When Al3InNSb3 (R3m, No. 160) is calculated with DFT-PBEsol, the ΔHf is -0.1 eV per atom.
We ran DFT (LDA) on RuRhAl2 (P4/mmm) (remark: doubtful: it includes the strain energy of another functional's geometry) and found that its ΔHf is -0.9 eV per atom.